Calculated properties

HSE06 gives the UB₁₂ (001) surface in Fm-3m (7.4 Å film) a density of states within about 0.2 eV of the Fermi level of 0.400 states/eV per atom.
r²SCAN+SOC predicts that the BaY₄In₅ (110) surface in P4/mmm (10.7 Å film) (remark: doubtful: it includes the strain energy of another functional's geometry) has a surface energy of 0.79 J/m².
r2SCAN predicts that neutral Baᵢ in BaMnWO₆ in P312 (27-atom cell, from the pure elements) has a formation energy of -2.03 eV.
r²SCAN+SOC predicts that Pb_Al in Ta₂AlC MAX phase (1 in 8) has a substitution energy of 1.91 eV.
r2SCAN gives the (101) surface of LaAgF4 in P4/mmm (6.6 Å film) a surface energy of 0.43 J/m².
PET-OMat-S (machine-learned potential) predicts that SrReSi in P4/nmm has a volume of 24.6 Å³ per atom.
PBEsol predicts that Al_Sn in FrSnBr₃ in Pm-3m (25% Al) (remark: doubtful) has a net spin moment of the cell of 0.407 μB and a largest spin moment on one atom of 0.110 μB.
PET-OMAD-S (machine-learned potential) predicts that Ca₂In₂Bi₃ in C2/m (remark: doubtful: it relaxed to a cell whose proportions differ from the given one's by over 8%) has a lowest optical phonon at the zone centre (negative if imaginary) of 37.50 cm⁻¹.
DD-r²SCANH gives Zr substituting for Bi in BiGaO3 in Pcca (1 in 8) a calculated gap between filled and empty levels of 1.757 eV, a net spin moment of the cell of 1 μB and a largest spin moment on one atom of 0.126 μB.
PBEsol gives O_N (site 4 of 5) in ordered Ta₀.₂Nb₀.₈N in Cm (6.67% O) a density of states within about 0.4 eV of the Fermi level of 0.105 states/eV per atom.
vdW-DF2 gives neutral V_Ir in IrCo₅Al₂ in Amm2 (32-atom cell) a density of states within about 0.4 eV of the Fermi level of 1.340 states/eV per atom, a spin polarisation near the Fermi level of -53.22 %, a net spin moment of the cell of 26.11 μB and a largest spin moment on one atom of 1.429 μB.
PBEsol gives PbCdSn₂Se₂S₂ in C2/m (remark: doubtful: the gap is so narrow that the bands may be inverted) an electron effective mass of 0.17 electron masses.